DFT results

| compound | symmetry | case | method | electron affinity χ [eV] |
|---|---|---|---|---|
| K2PdS2 | Cmc2_1 | (0 1 0) surface, slab thickness = 5.7 Å | AM05 | 1.38 |
| In4PAs3 | Pmn2_1 | (1 0 0) surface, slab thickness = 10.7 Å | HSE06 | 3.94 |
| CaYAgS3 | P2_1/m | (0 0 1) surface, slab thickness = 8.8 Å | HSE06 | 3.42 |
| K2LiScCl6 | I4/m | (1 0 0) surface, slab thickness = 6.9 Å | r²SCAN+rVV10 | 2.33 |